When a Si vacancy close to the SiO₂/4H-SiC interface, SiO₂ covering both polar faces of the 4H-SiC (in 4H-SiC at a depth of 1.3 Å from its C-face (0001̄) interface with SiO₂ (no. 2), 4 C in the site's first shell) is calculated with r²SCAN (remark: one site in one model; shallow levels aren't counted; the defect moves or rebonds away from this site), the favoured charge state with the Fermi energy at the 4H-SiC VBM is 2 e and the stable charge q for a Fermi energy at the 4H-SiC conduction-band edge is -1 e.